compound & symmetry & system & theory & remark & result \\
\hline
YNbO4 & P2/c & - & GGA-PBEsol & - & lowest zone-center optical phonon frequency (negative if imaginary) 143.1 cm-1; ε∞ (isotropic average) 4.987; polarization-averaged long-wavelength refractive index 2.233 \\
Sb2Te3 & R-3m & neutral missing Sb atom (VSb), under -1% of biaxial strain in the (0001) plane, 35-atom cell, Sb-rich & revPBE+D3(BJ) & doubtful: it includes the strain energy of another functional's geometry & E_f 1.43 eV \\